Computed values

Calculations on the (100) surface of Sr2B2O5 (space group P2_1/c) (outermost layer O, subsurface Sr and O, from the bulk band edges) with DFT (r2SCAN) yield an electron affinity of -0.03 eV. Calculations on a sulfur vacancy defect in WMoS4 (space group P-6m2) (site 2g at 0 0 0.38) with r2SCAN+rVV10 with HSE06 band edges yield a zero phonon line (hole capture at charge -1) of 0.95 eV, a relaxation energy (hole capture at charge -1) of 0.07 eV, an emission peak if radiative (hole capture at charge -1) of 0.88 eV and an emission width at 300 K (hole capture at charge -1) of 0.14 eV.